Relaxed structures from a DFT study of these cases:
- solid Y(C11H24N3)(C5H5)2 (C11H24N3 has SMILES CC(C)[N-]C(=NC(C)(C)C)NC(C)C); molecular crystal, hypothetical packing copied from the Er analogue
- gaseous Y(C11H24N3)(C5H5)2 (C11H24N3 has SMILES CC(C)[N-]C(=NC(C)(C)C)NC(C)C); hypothetical packing copied from the Er analogue

They can include metastable forms, forms that only their symmetry keeps from distorting, and reference structures, such as a clean host or a free molecule. Many lattices were held, and may come from another functional.

The crystal (Y(C11H24N3)(C5H5)2), relaxed in rev-vdW-DF2 with the lattice free:
{"group": "Pbca", "cell": {"a": 10.911, "b": 14.892, "c": 25.959}, "sites": [["C", "8c", 0.0142, 0.2401, 0.5259], ["C", "8c", 0.0171, 0.7072, 0.2785], ["C", "8c", 0.0252, 0.5498, 0.7184], ["C", "8c", 0.0305, 0.73, 0.8191], ["C", "8c", 0.056, 0.6151, 0.5144], ["C", "8c", 0.0693, 0.6778, 0.4679], ["C", "8c", 0.0701, 0.1393, 0.8514], ["C", "8c", 0.0708, 0.0466, 0.825], ["C", "8c", 0.0857, 0.1896, 0.6719], ["C", "8c", 0.0875, 0.005, 0.4374], ["C", "8c", 0.0906, 0.5599, 0.4001], ["C", "8c", 0.1077, 0.2086, 0.2377], ["C", "8c", 0.143, 0.6409, 0.1388], ["C", "8c", 0.1663, 0.147, 0.3957], ["C", "8c", 0.1707, 0.2269, 0.7074], ["C", "8c", 0.1749, 0.5503, 0.1492], ["C", "8c", 0.1846, 0.6622, 0.0884], ["C", "8c", 0.1933, 0.0719, 0.4342], ["C", "8c", 0.197, 0.0286, 0.8002], ["C", "8c", 0.235, 0.5152, 0.1048], ["C", "8c", 0.2409, 0.5842, 0.0673], ["H", "8c", 0.0019, 0.0389, 0.4484], ["H", "8c", 0.0064, 0.1951, 0.5594], ["H", "8c", 0.0066, 0.6047, 0.7457], ["H", "8c", 0.0101, 0.7014, 0.0088], ["H", "8c", 0.0223, 0.654, 0.6336], ["H", "8c", 0.0256, 0.0139, 0.2402], ["H", "8c", 0.04, 0.0933, 0.9811], ["H", "8c", 0.0715, 0.5265, 0.8994], ["H", "8c", 0.0832, 0.6497, 0.5501], ["H", "8c", 0.089, 0.1882, 0.4091], ["H", "8c", 0.0896, 0.6653, 0.2625], ["H", "8c", 0.0944, 0.6859, 0.1648], ["H", "8c", 0.0948, 0.1919, 0.8234], ["H", "8c", 0.1053, 0.1377, 0.6434], ["H", "8c", 0.1071, 0.5479, 0.9659], ["H", "8c", 0.1108, 0.2386, 0.0223], ["H", "8c", 0.1128, 0.5545, 0.5103], ["H", "8c", 0.1151, 0.7155, 0.8399], ["H", "8c", 0.1173, 0.56, 0.7019], ["H", "8c", 0.1342, 0.1444, 0.8841], ["H", "8c", 0.141, 0.1185, 0.3579], ["H", "8c", 0.1475, 0.1682, 0.2686], ["H", "8c", 0.1548, 0.5135, 0.1845], ["H", "8c", 0.1652, 0.7035, 0.4673], ["H", "8c", 0.1748, 0.7269, 0.0692], ["H", "8c", 0.199, 0.5392, 0.2831], ["H", "8c", 0.2067, 0.1014, 0.4729], ["H", "8c", 0.2138, 0.0781, 0.7694], ["H", "8c", 0.2175, 0.0373, 0.9014], ["H", "8c", 0.2176, 0.0787, 0.0293], ["H", "8c", 0.2259, 0.5335, 0.8274], ["H", "8c", 0.2278, 0.5523, 0.6006], ["H", "8c", 0.2326, 0.7096, 0.7107], ["H", "8c", 0.2468, 0.1907, 0.3903], ["N", "8c", 0.0294, 0.5252, 0.3596], ["N", "8c", 0.0386, 0.6348, 0.4193], ["N", "8c", 0.1956, 0.5205, 0.4201], ["Y", "8c", 0.1124, 0.1394, 0.1429]]}

A free molecule (21 C, 34 H, 3 N and 1 Y atoms), relaxed in rev-vdW-DF2:
59
pbc="F F F"
H -2.301 0.768 1.486
H 0.771 2.253 1.983
H -0.245 1.851 3.391
H 0.094 3.559 2.995
H -2.492 3.931 2.985
H -3.499 2.998 1.847
H -2.784 2.201 3.28
H -1.776 2.595 -1.306
H -0.779 3.792 -2.182
H -0.812 2.087 -2.714
H 1.761 1.914 -2.521
H 2.55 2.43 -1.005
H 1.779 3.638 -2.07
H -1.769 -2.015 3.456
H -1.763 -0.283 3.084
H -0.232 -1.185 3.087
H -3.438 -0.663 1.032
H -3.502 -2.366 1.523
H -3.024 -1.926 -0.142
H -0.972 -3.366 0.115
H -1.491 -3.766 1.774
H 0.141 -3.104 1.488
H -1.234 3.401 0.922
H 0.383 3.168 -0.096
H 0.716 0.432 -4.007
H -1.567 -0.464 -2.875
H 2.506 -1.587 -3.993
H -1.21 -3.054 -2.228
H 1.316 -3.748 -2.894
H 3.886 -2.722 -1.728
H 2.551 -3.635 0.428
H 4.275 -0.07 -1.413
H 2.112 -1.537 2.085
H 3.169 0.658 0.946
N -1.611 1.332 0.999
N 0.334 1.068 -0.405
N -0.642 -0.788 0.436
C -0.11 2.567 2.564
C -2.609 2.955 2.493
C -0.822 2.748 -1.832
C 1.694 2.616 -1.672
C -1.299 -1.245 2.823
C -2.939 -1.638 0.917
C -0.911 -3.052 1.169
C -1.361 2.613 1.683
C 0.373 2.429 -0.922
C -1.452 -1.62 1.333
C -0.646 0.56 0.365
C 0.549 -0.568 -3.609
C -0.657 -1.042 -3.031
C 1.49 -1.63 -3.606
C -0.464 -2.402 -2.677
C 0.863 -2.766 -3.028
C 3.556 -2.123 -0.881
C 2.846 -2.601 0.249
C 3.756 -0.728 -0.717
C 2.621 -1.501 1.124
C 3.184 -0.346 0.528
Y 1.134 -1.022 -1.038

A free molecule (21 C, 34 H, 3 N and 1 Y atoms), relaxed in rev-vdW-DF2:
59
pbc="F F F"
H -2.2 0.71 1.688
H 1.019 1.924 1.953
H 0.149 1.409 3.423
H 0.572 3.129 3.193
H -1.95 3.666 3.56
H -3.162 2.962 2.456
H -2.351 1.937 3.679
H -0.947 4.075 -1.731
H -1.225 2.443 -2.401
H -1.886 2.867 -0.805
H 1.28 2.117 -2.726
H 2.392 2.353 -1.347
H 1.566 3.754 -2.077
H -1.735 -2.363 3.172
H -1.375 -0.629 3.033
H -0.103 -1.822 2.692
H -3.483 -0.547 1.381
H -3.656 -2.306 1.401
H -3.36 -1.454 -0.142
H -1.576 -3.216 -0.459
H -1.803 -3.865 1.191
H -0.192 -3.313 0.668
H -0.997 3.32 1.299
H 0.498 3.148 0.047
H 0.271 -3.729 -2.704
H 2.539 -2.577 -3.607
H -1.672 -1.843 -2.694
H 2.005 0.006 -4.158
H -0.606 0.454 -3.595
H 2.039 -0.639 2.053
H 3.447 0.867 0.323
H 2.08 -3.192 1.164
H 4.327 -0.74 -1.667
H 3.472 -3.249 -1.145
N -1.535 1.288 1.185
N 0.218 1.102 -0.46
N -0.793 -0.791 0.244
C 0.242 2.215 2.675
C -2.208 2.773 2.972
C -1.025 3.005 -1.475
C 1.45 2.695 -1.802
C -1.179 -1.614 2.585
C -3.105 -1.478 0.929
C -1.272 -3.108 0.594
C -1.098 2.453 1.974
C 0.279 2.508 -0.834
C -1.583 -1.687 1.097
C -0.714 0.552 0.34
C 0.385 -2.687 -2.999
C 1.577 -2.084 -3.479
C -0.638 -1.7 -3.005
C 1.297 -0.723 -3.762
C -0.076 -0.488 -3.474
C 2.526 -0.996 1.147
C 3.264 -0.203 0.233
C 2.533 -2.333 0.67
C 3.722 -1.046 -0.814
C 3.272 -2.365 -0.541
Y 1.085 -0.947 -1.117

A free molecule (21 C, 34 H, 3 N and 1 Y atoms), relaxed in rev-vdW-DF2:
59
pbc="F F F"
H 0.8 1.617 -2.212
H 1.763 2.174 1.029
H 1.28 3.546 -0.003
H 2.966 3.413 0.572
H 3.702 3.572 -1.925
H 3.122 2.348 -3.085
H 2.009 3.606 -2.469
H 3.03 -0.773 -1.565
H 4.208 -1.549 -0.465
H 2.647 -2.34 -0.817
H 2.078 -2.489 1.67
H 2.187 -1.023 2.688
H 3.669 -1.77 2.032
H -2.312 3.07 -2.049
H -0.561 2.988 -1.79
H -1.662 2.801 -0.408
H -0.383 0.968 -3.536
H -2.125 1.165 -3.81
H -1.466 -0.417 -3.304
H -3.173 -0.479 -1.47
H -3.787 1.117 -1.981
H -3.285 0.86 -0.289
H 3.331 1.395 -0.804
H 3.075 0.26 0.768
H -0.109 -4.18 2.065
H 0.742 -3.55 -0.427
H -2.765 -3.724 2.169
H -1.377 -2.691 -1.842
H -3.556 -2.808 -0.238
H -2.757 -1.811 3.788
H -3.799 0.146 2.254
H -0.171 -1.218 4.266
H -1.848 1.967 1.794
H 0.389 1.121 3.027
N 1.353 1.17 -1.486
N 1.087 -0.362 0.359
N -0.756 0.259 -0.785
C 2.096 2.838 0.217
C 2.846 2.939 -2.199
C 3.136 -1.368 -0.646
C 2.616 -1.536 1.813
C -1.523 2.56 -1.473
C -1.378 0.671 -3.167
C -3.055 0.608 -1.336
C 2.46 2.032 -1.033
C 2.496 -0.665 0.56
C -1.617 1.032 -1.685
C 0.581 0.376 -0.645
C -0.724 -3.789 1.254
C -0.277 -3.465 -0.057
C -2.121 -3.554 1.309
C -1.395 -3.02 -0.804
C -2.536 -3.068 0.042
C -2.223 -0.94 3.415
C -2.768 0.088 2.604
C -0.862 -0.627 3.665
C -1.745 1.048 2.367
C -0.57 0.607 3.023
Y -0.986 -1.146 1.052
